{"formula": "UO", "sg": "Fm-3m", "xc": "BLYP", "total magnetic moment per atom [Bohr magnetons per atom]": 1.05}
{"formula": "K2Te", "sg": "Fm-3m", "xc": "rev-vdW-DF2", "unit-cell parameter a [Å]": 8.128, "experimental value": "a = 8.15 Å (fluorite, X-ray diffraction)"}
{"formula": "KO3V", "sg": "Pbcm", "xc": "r2SCAN0", "static k value": 11.9, "experimental value": "static permittivity = 9.5 (single crystal, along Z)"}
{"formula": "EuGeLi2S4", "sg": "I-42m", "xc": "rVV10", "volume per atom [Å3/atom]": 20.7}